DFT results

formula	space group	method	result
Cu3VSe2S2	Cmm2	r2SCAN with spin-orbit coupling	spin splitting at the valence edge in r2SCAN 0.000 meV; linear coefficient of the valence edge's spin splitting in r2SCAN 0.11 eV Å; share of Rashba's pattern in the valence edge's spins in r2SCAN 66 %; share of the valence edge's spins on one axis in r2SCAN 97 %; overall share of the valence edge's spins on one axis in r2SCAN 87 %
alpha-Bi2O2(SeO3)	Aem2, no. 39	r2SCAN with spin-orbit coupling	spin splitting at the valence edge in r2SCAN 0.000 meV; spin splitting at the conduction edge in r2SCAN 47 meV; linear coefficient of the conduction edge's spin splitting in r2SCAN 0.37 eV Å; share of Rashba's pattern in the conduction edge's spins in r2SCAN 2 %; share of the conduction edge's spins on one axis in r2SCAN 63 %
SiNCl	Pca2_1, no. 29	r2SCAN with spin-orbit coupling	spin splitting at the valence edge in r2SCAN 7 meV; linear coefficient of the valence edge's spin splitting in r2SCAN 0.08 eV Å; share of Rashba's pattern in the valence edge's spins in r2SCAN 50 %; share of the valence edge's spins on one axis in r2SCAN 100 %; overall share of the valence edge's spins on one axis in r2SCAN 100 %